Simulation summary

We ran r²SCAN+rVV10//rev-vdW-DF2 on adsorbed WF$_5$ on Si-terminated tetragonal WSi$_2$(112) (remark: the same calculation in rev-vdW-DF2 missed its lab check on binding energies; some starts fell apart, so it may be short-lived) and found that its harmonic free energy of adsorption at 10 Pa (200 °C) is -1.21 eV, its harmonic free energy of adsorption at 10 Pa (300 °C) is -0.91 eV and its harmonic free energy of adsorption at 10 Pa (400 °C) is -0.62 eV.